r2SCAN predicts that monoclinic La$_3$Ni$_3$Si [C2/m] has an average QTAIM charge of La of 1.20 e, an average QTAIM charge of Ni of -1.03 e and an average QTAIM charge of Si of -0.50 e.
r2SCAN gives tetragonal Mg$_3$ZrPd$_4$ [P4/mmm] an average QTAIM charge of Mg of 1.58 e, an average QTAIM charge of Zr of 1.49 e and an average QTAIM charge of Pd of -1.56 e.